Computed values

According to revPBE, In2Ga2AsN3 [Pm, no. 6] (remark: doubtful: it includes the strain energy of another functional's geometry) has an energy of mixing from InGaN2 and InGaAs2 in the Pmc21 structure of 220.7 meV/atom.